According to transition-state theory on r²SCAN+rVV10 (no better than guessing on published processes), the initial uptake of bis(ethylbenzene)molybdenum after the inhibitor butanal (100 Pa; a full layer wherever it stays) on bare Mo(110) versus amorphous Si3N4 with 4.3 NH2 and 4.3 NH per nm² (precursor at 10 Pa) (remark: this method missed its lab check on sticking probabilities; first steps on ideal surfaces, not a film's selectivity; one patch of a glass that a learned potential made; the slab has a lower form; this approach missed its lab check on selectivity; uptake on Mo(110) may be too high; uptake on Si3N4 is rough) has a log10 of the uptake rate ratio of Mo(110) to Si3N4 at 150 °C of -12.8, a log10 of the uptake rate ratio of Mo(110) to Si3N4 at 250 °C of -10.2 and a log10 of the uptake rate ratio of Mo(110) to Si3N4 at 350 °C of -8.4.